Computed values

* anatase TiO2 with 1 Sc for Ti and 1 P for Ti in 8 formula units, lowest arrangement found, stress-free: r²SCAN+rVV10 (remark: this method missed its lab check; these methods wrongly put other TiO2 phases below rutile) energy relative to the rutile phase -34.8 meV per formula unit
* TiO2 (anatase, 8 f.u.) with Ti partially replaced by 1 Ca and 2 Ta, fully optimized lattice, most stable atomic arrangement found: DFT-PBEsol (remark: the same calculation in r2SCAN+rVV10 missed its lab check; these methods wrongly put other TiO2 phases below rutile) energy relative to the rutile phase -61.3 meV per formula unit